Calculated properties

* MnAl2Pd9 (P-3m1, No. 164): MACE-MPA-0 (machine-learned potential) (remark: doubtful: the cell and its end members may not have kept one structure) energy of mixing ΔE_mix (reference states: MnPd3 and AlPd3, both in space group Pm-3m) -9.239 meV/atom